Computed values

[PBEsol] hexagonal AlCrNbC (space group P-6m2, No. 187), biaxially strained by +2.4% in the (11-20) plane, cell otherwise fixed: computed energy band gap = 0.00 eV